| Formula | Symmetry | System | Functional | Total magnetic moment per cell [μB] | Largest single-site spin moment (m_max) [μB] |
|---|---|---|---|---|---|
| ZnGaInO4 | #160 | Cd substituting for In (CdIn), 1 in 4 | r2SCAN+rVV10 | 1 | 0.151 |
| HfSiO4 | #141 | In substituting for Si (InSi), 1 in 8 | r2SCAN+D3(BJ)-ATM | 0.995 | 0.100 |